{"compound": "ordered LiTa₀.₅Nb₀.₅O₃", "space_group": "Amm2", "method": "LDA", "hole mass (harmonic mean over directions) [m_e]": 3.073}